A (151)-oriented surface of orthorhombic ZnMgLi3 (space group Cmcm) was studied in r2SCAN meta-GGA, where its surface energy γ equals 0.69 J m⁻².